DFT results

Q: What does PBE+U give for CdNi2GeO5 (space group P4/nmm)?
A: The formation enthalpy is -1.46 eV per atom.

Task: estimate the SevenNet-0 (machine-learned potential) result for TiVCu3Cd3 (space group P4mm) (remark: doubtful: it relaxed to a cell whose proportions differ from the given one's by over 8%).
Answer: formation enthalpy 0.08 eV per atom

Q: What does MACE-MPA-0 (machine-learned potential) give for CdZnSe2 (space group Cm)?
A: The formation enthalpy is -0.66 eV per atom.

Task: estimate the r²SCAN result for 1T-tungsten ditelluride (space group P-3m1) (remark: doubtful: it includes the strain energy of another functional's geometry).
Answer: formation enthalpy 0.14 eV per atom
Experimentally, WTe2 (Pmn21) has a formation enthalpy of -38 kJ/mol (single crystal, 298.15 K, fluorine combustion calorimetry).

Task: estimate the GGA-PBE result for ordered PbSnSTe0.5Se0.5 (space group Pmm2).
Answer: formation enthalpy -0.41 eV per atom

Task: estimate the r²SCAN+rVV10 result for ordered GeS0.25Se0.75 (space group Pm).
Answer: formation enthalpy -0.23 eV per atom

Q: What does GGA-PBE give for lanthanum titanium trioxide (LaTiO3) (space group P3m1)?
A: The formation enthalpy is -2.89 eV per atom.

Q: What does optB88-vdW give for a sheet of CdSb2SnS6?
A: The formation enthalpy is -0.17 eV per atom.

Q: What does GGA-PBE give for TiTaMo2 (space group Fm-3m)?
A: The formation enthalpy is -0.11 eV per atom.

Task: estimate the LDA result for C-type lanthanum oxide (remark: doubtful: it includes the strain energy of another functional's geometry).
Answer: formation enthalpy -3.63 eV per atom
In the lab, La2O3 (A-type, P-3m1) shows a formation enthalpy of -1793.7 kJ/mol (298 K).

Task: estimate the rev-vdW-DF2 result for PbSnSTe (space group Amm2).
Answer: formation enthalpy -0.36 eV per atom

Q: What does r²SCAN give for HfFe2 (space group Fd-3m) (remark: doubtful: it includes the strain energy of another functional's geometry)?
A: The formation enthalpy is -0.24 eV per atom.